## half-Heusler MgNiSb in F-43m, No. 216, (1 1 0) slab, spin-unpolarized
r2SCAN+rVV10 results
E_vac − E_F: 4.31 eV

## ScMgCo4B4 in P21/m, (100) surface, no spin
r²SCAN results
surface formation energy: 2.04 J/m²